Simulation summary

| Compound | Case | Functional | Remark | Position of the maximum in the electron ionisation cross-section [eV] |
|---|---|---|---|---|
| gaseous GaMe3(py) | name: trimethyl(pyridine)gallium | binary-encounter-Bethe (BEB) theory on Hartree-Fock orbitals with an ωB97M-V threshold | not checked against measurements | 75 |